When Cr2PBr2I (Pmm2) (spins alternating (110) planes) is calculated with LDA (remark: doubtful: it includes the strain energy of another functional's geometry), the energy difference ΔE relative to the ferromagnetically initialised solution is 138.9 meV per Cr atom. We ran GGA-PBE on the hafnium tantalum chromium carbide HfTa3Cr2C6 (C2) (spins alternating (001) planes) (remark: doubtful: it includes the strain energy of another functional's geometry) and found that its energy difference ΔE relative to the ferromagnetically initialised solution is 41.14 meV per Cr atom. We ran LDA on Zr4Cr2C3N3 (P4mm) (no spin) (remark: doubtful: it includes the strain energy of another functional's geometry) and found that its energy difference ΔE relative to the ferromagnetically initialised solution is -151.3 meV per Cr atom. We ran r²SCAN on CrSBr (Pmmn) (spins alternating (010) planes) (remark: doubtful: it includes the strain energy of another functional's geometry) and found that its energy difference ΔE relative to the ferromagnetically initialised solution is 67.69 meV per Cr atom. We ran GGA-PBE on dichromium pentafluoride (C2/c) (no spin) and found that its energy difference ΔE relative to the ferromagnetically initialised solution is 1933 meV per Cr atom. We ran LDA on CuAl2-type chromium diantimonide (no spin) (remark: doubtful: it includes the strain energy of another functional's geometry) and found that its energy difference ΔE relative to the ferromagnetically initialised solution is 93.01 meV per Cr atom. We ran LDA on alpha-cesium trichlorochromate(II) (spins alternating (0001) planes) (remark: doubtful: it includes the strain energy of another functional's geometry) and found that its energy difference ΔE relative to the ferromagnetically initialised solution is -36.95 meV per Cr atom. When yttrium orthochromite (Pnma) (no spin) is calculated with GGA-PBE, the energy difference ΔE relative to the ferromagnetically initialised solution is 1238 meV per Cr atom.